We ran r²SCAN on Zn at a substitutional site (ZnGe) in Ge-I (q = -2) and found that its diagonal element of the isotropic on-site force-constant matrix of Zn is 8.7 eV/Å².
We ran r²SCAN on Mg at the Σ11 (332)[1-10] symmetric tilt grain boundary in bcc Mo (substituting for Mo 2.5 Å from the boundary plane, one solute atom per 0.93 nm²) (remark: this method missed its lab check) and found that its dopant or impurity segregation energy, bulk Mo substitutional site as zero (negative if trapped) is -0.31 eV.
When P42/nmc-phase Hf0.5Zr0.5O2 with 3.12% O-site vacancies left uncompensated (zero stress, one Hf16Zr16O62 special quasirandom structure (SQS)) is calculated with r²SCAN+rVV10 (remark: this method missed its lab check), the mean static dielectric constant at fixed strain is 59.6, the lowest principal static dielectric constant at constant strain is 18.0, the intermediate principal value of the clamped static dielectric tensor is 79.8 and the largest principal static εr at constant strain is 81.1.
When an O atom (bonded to 2 In and 1 Ga; 3.34 Å from the defect) at an O vacancy holding two H (charge +2; as one H on metal and a hydroxyl; the missing O was bonded to 1 In and 2 Ga; nearest metals Ga at 1.7 Å, In at 2.2 Å, Ga at 2.5 Å, Zn at 3.0 Å and Ga at 3.5 Å) in amorphous InGaZnO4 of low density (5.53 g/cm³) is calculated with HSE06 on r²SCAN geometries (remark: such values missed their lab check; a learned potential made the glass), the ¹⁷O QCC (C_Q) is 4.64 MHz.
When the etch step (*O)SnF3 + HCl(g) → *OH + SnClF3(g) (HCl breaking the last Sn-O back bond; once the site has reacted with 2 HF; Sn in place of the reacting Si atom; the site also has a dative bond to *OH) on α-cristobalite SiO2 cut along the (101) plane and hydroxylated to 4.9 Q³ Si–OH groups per nm² (supercell cross-section 1.63 nm²) is calculated with HSE06-D3(BJ)//r²SCAN+rVV10 with a ωB97M-V cluster correction (remark: not checked against measurements), the reactant adsorption energy (negative if bound) is -0.37 eV and the E_rxn (non-interacting products minus non-interacting reactants) is 0.74 eV.
We ran r²SCAN on a Ga atom (bonded to 5 O; 3.95 Å from the defect) at interstitial H (charge +1; as a hydroxyl; nearest metals Ga at 2.4 Å, In at 2.6 Å, Zn at 2.6 Å, Ga at 2.8 Å and In at 3.1 Å) in amorphous multicomponent oxide with In, Ga and Zn cations in a mole ratio of 3:2:1 (remark: such values missed their lab check; a learned potential made the glass) and found that its C_Q (e²qQ/h) of ⁷¹Ga is -12.2 MHz and its electric field gradient asymmetry parameter is 0.54.
When the transition state of the gas-phase abstraction reaction between RhCl(PF3)2 and SiH3 to give Rh(PF3)2 and SiH3Cl (reaction path with 2S+1 = 2) is calculated with ωB97X-D3(BJ), the magnitude of the imaginary vibrational frequency is 142 1/cm, the r_Rh–Si (extra reactant–reactant bond) is 2.50 Å, the Mayer bond order for the additional inter-reactant Rh-Si bond is 0.56, the Σq_Hirshfeld (atoms of reactant 1) is -0.02 e and the net unpaired spin population on the atoms from the first reactant is 0.99.
When the reaction MoF6 → MoF5* + F* (opening one of the surface's Si-N bonds) on a-Si2N2O with NH2, OH and NH surface densities of 1.7, 3.4 and 3.4 nm⁻² (in-plane cell area 1.18 nm², pressure of the gas 10 Pa) is calculated with transition-state theory on r²SCAN+rVV10 (remark: this method missed its lab check on sticking probabilities; a higher saddle may lie on the way; includes a surface proton's move; its edge-sharing tetrahedra may be unusually reactive; one patch of a glass that a learned potential made; the slab has a lower form; with estimated vibrations), the base-10 logarithm of the per-site net rate in s⁻¹ at 150 °C, assuming no competing reactions is -5.3, the base-10 logarithm of the per-site net rate in s⁻¹ at 250 °C, assuming no competing reactions is -4.4, the base-10 logarithm of the per-site net rate in s⁻¹ at 350 °C, assuming no competing reactions is -4.0 and the base-10 logarithm of the per-site net rate in s⁻¹ at 450 °C, assuming no competing reactions is -3.9.
When a free-standing (110) film of 10 cation layers cut from zinc blende (F-43m) AlN (indexed with a = 4.4 Å, b = 4.4 Å, c = 4.4 Å, no adsorbates) is calculated with HSE06 on r²SCAN+rVV10 geometries (remark: not checked against measurements), the surface energy (mean of both faces) is 2.5 J/m2, the energy difference ΔE relative to the bulk P63mc wurtzite polymorph is 463.7 meV per cation, the energy of the crystal that it was cut from relative to the bulk wurtzite (P63mc) phase is 51.5 meV per cation and the absolute electrostatic potential energy difference between the vacuum regions on either side of the slab is 0.00 eV.
We ran ωB97M-V//PBE0-D3(BJ) on the gas-phase reaction V(NtBu)(OtBu)3 → V(NtBu)(OH)(OtBu)2 + Me2C=CH2 (remark: not checked against measurements) and found that its ΔH‡ (298 K), one step is 220.5 kJ/mol, its Gibbs free energy of activation at 298 K and 1 bar (one step) is 212 kJ/mol, its Gibbs free energy of activation at 500 K and 1 bar (one step) is 208 kJ/mol and its Gibbs free energy of activation at 700 K and 1 bar (one step) is 203 kJ/mol.
We ran r²SCAN on rescaled RPBE geometries on O trapped at a vacancy in Co (Fm-3m) (ferromagnetic) (remark: not checked against measurements; this functional tends to overestimate metals' moments) and found that its log10 of the vacancy concentration per host atom required to trap 50% of the O at 100 °C is -15.4, its log10 of the vacancy concentration per host atom required to trap 50% of the O at 400 °C is -9.0 and its log10 of the vacancy concentration per host atom required to trap 50% of the O at 800 °C is -6.0.
We ran r²SCAN+rVV10 on the band of the Si-H stretch of SiH bonded to three Si (one mode per cell) at the reacting site after the step SiH4(g) → SiH3* + H* (at two neighbouring top atoms (bare Si and bare Si)) on Si(111) slab with H atoms on the remaining surface sites (supercell cross-section 1.2 nm²) (remark: the product may have lower forms) and found that its ν̃_harm is 2145 1/cm, its 0→1 transition wavenumber (Morse oscillator estimate) is 2065 1/cm and its harmonic vibrational frequency upon H-to-D isotopic substitution is 1542 1/cm.
When the gas-phase dissociative ionization e⁻ + SiF2(OH) → SiF2⁺ + OH + 2 e⁻ is calculated with r²SCAN-D4//ωB97X-D3(BJ) (remark: not checked against measurements), the thermochemical reaction threshold ΔE(0 K) is 14.08 eV.
We ran r²SCAN+rVV10 on bis(tert-butylimido)bis(dimethylamido)molybdenum adsorbed on a full inhibitor layer of acetylacetone (enol) (bound by Hacac → C5H7O2* + ½ H2; 3.4 per nm²) on bare TiN(100) (1.78 nm² cell) (remark: not checked against measurements; its electronic state is in doubt) and found that its adsorption energy for molecular (undissociated) adsorption, negative if favourable is -0.81 eV.
When the removal of one surface atom as CuI(g) on initially bare Cu(110), after adsorbing 11.2 I per nm² (0.72 nm² cell) is calculated with RPBE//r²SCAN+rVV10 (remark: not checked against measurements; a rebuilt layer, which a real surface needn't reach; an upper bound), the E_rem, lowest value among the sites found, any ligands sourced from the surface is 1.59 eV.
When wurtzite Al0.75Sc0.25N alloyed with B at 2.08% of the cation sites (zero stress, one Al35Sc12BN48 special quasirandom structure (SQS)) is calculated with r²SCAN (remark: the same calculation in r2SCAN+rVV10 missed its lab check), the kt2 (electromechanical coupling) is 15.0 %.
When a freestanding (111)-oriented nonpolar Pbcn HfO2 thin film with a thickness of 5 cation layers (orientation given for a 4.9 × 5.7 × 5.2 Å bulk cell, each surface carrying 1 adsorbed HF per 48 Å²) is calculated with r²SCAN on r²SCAN+rVV10 geometries (remark: not checked against measurements), the surface energy (mean of both faces, relative to the crystal and free HF at 0 K) is 0.6 J/m2, the E_form from bulk monoclinic P21/c and free molecular HF at 0 K is 278.2 meV per cation, the E_rel of the parent crystal (reference: bulk monoclinic P21/c) is 92.7 meV per cation and the total-energy change on adsorption per HF added to the pristine slab (negative if stabilizing) is -2.614 eV.
When an In atom (with a share of the trapped electrons; neighbours O at 2.14, 2.15 and 2.26 Å; nearest metal Zn at 2.53 Å; 2.33 Å from the defect) at an O vacancy holding one H (charge -1; as H on metal; the missing O was bonded to 1 In, 1 Ga and 2 Zn; nearest metals Zn at 2.1 Å, In at 2.3 Å, Zn at 2.3 Å, Ga at 2.5 Å and Ga at 3.4 Å) in amorphous In-Ga-Zn oxide (In:Ga:Zn = 1:1:2) is calculated with r²SCAN ΔSCF (remark: not checked against measurements; a learned potential made the glass; metals trap two of the electrons, and in HSE06 such forms are almost never as stable as charge +1; includes a lasting rearrangement of the glass; without the cell's charged background, about 0.2 eV higher per unit of positive charge), the ΔEB(In 3d) with respect to the pristine-film In average is -0.15 eV.
We ran CCSD(T)//ωB97X-D3(BJ) on gaseous ScCp (name: (cyclopentadienyl)scandium) (remark: not checked against measurements) and found that its vertical ionisation energy (VIE) is 5.58 eV, its adiabatic ionisation potential (AIP) is 5.51 eV, its EA_vert is 0.77 eV, its adiabatic electron affinity Eea is 0.82 eV and its anion vertical detachment energy is 0.85 eV.
We ran RPBE//rev-vdW-DF2 on Ti(CH3NCH2)(N(CH3)2)2Cp adsorbed on Si-terminated C49-TiSi2(021) (axes a < c < b) (remark: the same calculation in rev-vdW-DF2 missed its lab check) and found that its E_form using solid Ti and CH4, NH3 and H2 gases as references is 12.70 eV.
When Si(CH3)3(ads) → Si(CH3)2(ads) + CH3(ads) on Ni(111) is calculated with harmonic transition-state theory on r²SCAN+rVV10//rev-vdW-DF2 (remark: the same calculation in rev-vdW-DF2 missed its lab check on barriers), the log10 of the rate constant of the forward reaction in s⁻¹ at 200 °C is 9.1, the log10 of the rate constant of the forward reaction in s⁻¹ at 300 °C is 9.5, the log10 of the rate constant of the forward reaction in s⁻¹ at 400 °C is 9.9 and the log10 kb (s⁻¹ per site, unit coverages) at 300 °C is 7.0.
We ran LAK on hexagonal HfCo6Ge6 (No. 191) (relaxed using the r2SCAN functional) and found that its specific Sharvin conductance, (0001) plane is 0.719 ×10¹⁵ S/m², its specific Sharvin conductance, (10-10) plane is 0.305 ×10¹⁵ S/m², its specific Sharvin conductance, (11-20) plane is 0.313 ×10¹⁵ S/m² and its specific Sharvin conductance, (10-11) plane is 0.448 ×10¹⁵ S/m².
When gaseous AlEt3 (name: triethylaluminium) is calculated with PBE0-D3(BJ)//ωB97X-D3(BJ) (remark: not checked against measurements; the ion is at best metastable), the adiabatic electron affinity Eea is 0.12 eV and the anion vertical detachment energy is 0.81 eV.
When initially unpassivated iridium (111) surface with hydrogen adsorbed to an areal density of 1.3 atoms/nm² (0.76 nm^2 surface supercell) is calculated with r²SCAN+rVV10 (remark: from a provisional projection), the arithmetic mean of the H-Ir ICOHP over added H atoms bonded to 1 Ir is -3.76 eV and the mean H-Ir bond order (ICOBI) for added H bonded to 1 Ir is 0.62.
When the dissociation step *CCCC → *CCC + *C on the (0001) facet of Ru is calculated with r²SCAN+rVV10//rev-vdW-DF2 (remark: not checked against measurements), the surface reaction energy ΔE, each adsorbate in its own cell is -0.84 eV.
We ran r²SCAN on a P–O defect pair (P_Si–O_i) in 4H-SiC (4H host, complex of charge +1 spanning the Si site (4 C atoms 1.88–1.89 Å away) and the C site (4 Si atoms 1.88–1.90 Å away)) (remark: such values missed their lab check) and found that its initial-state C 1s core-level binding energy shift relative to the pristine crystal for an atom 0.9 Å from the defect center is 2.02 eV, its initial-state C 1s core-level binding energy shift relative to the pristine crystal for an atom 2.2 Å from the defect center is 1.33 eV, its initial-state Si 2p core-level binding energy shift relative to the pristine crystal for an atom 2.3 Å from the defect center is 0.63 eV, its initial-state Si 2p core-level binding energy shift relative to the pristine crystal for an atom 2.5 Å from the defect center is 0.47 eV, its initial-state C 1s core-level binding energy shift relative to the pristine crystal for an atom 2.5 Å from the defect center is 1.25 eV and its initial-state Si 2p core-level binding energy shift relative to the pristine crystal for an atom 2.6 Å from the defect center is 0.32 eV.
When electron-attachment-induced CO loss from gas-phase SnCl2(CO) giving SnCl2⁻ is calculated with ωB97M-V//ωB97X-D3(BJ) (remark: not checked against measurements), the thermochemical reaction threshold ΔE(0 K) is -1.42 eV.
When the gas-phase reaction Al(CH3CH(CH2)CH3)2F → Al(CH3CH(CH2)CH3)2 + F is calculated with a collision-limit estimate on PBE0-D3(BJ) with Lindemann falloff (remark: not checked against measurements), the upper bound on the rate constant as log10(k/s⁻¹), 300 °C, 100 Pa N2 is -41.0.
We ran PBE0-D3(BJ)//ωB97X-D3(BJ) on electron-attachment-induced NH2 loss from gas-phase HfCl2(NH2)2 giving HfCl2(NH2)⁻ (remark: not checked against measurements) and found that its thermochemical reaction threshold ΔE(0 K) is 3.67 eV.
We ran RPBE//r²SCAN+rVV10 on the removal of one surface atom as SiF3(g) on initially bare Si0.5Ge0.5(100), with buckled dimers (p(2×2)), after adsorbing 4.9 HF per nm² (1.23 nm^2 surface supercell) (remark: not checked against measurements; a rebuilt layer, which a real surface needn't reach; an upper bound; one random arrangement of the alloy) and found that its E_rem, lowest value among the sites found, any ligands sourced from the surface is 2.75 eV.
We ran r²SCAN on an O atom (bonded to 1 Ga and 3 Zn at 1.83 to 2.04 Å) in amorphous multicomponent oxide with In, Ga and Zn cations in a mole ratio of 1:3:6 (no defects, quench #3) (remark: such values missed their lab check; a learned potential made the glass) and found that its ¹⁷O QCC (C_Q) is 2.71 MHz and its electric field gradient asymmetry parameter is 0.68.
When wurtzite AlN alloyed with Gd at 33.3% of the cation sites ((0001) film, equibiaxial strain +3%, one SQS realization, cell contents Al32Gd16N48) is calculated with GGA-PBEsol (remark: the same calculation in r2SCAN+rVV10 missed its lab check), the ε∞ (E ⊥ c) is 5.97 and the high-frequency relative permittivity ε∞ along c is 6.08.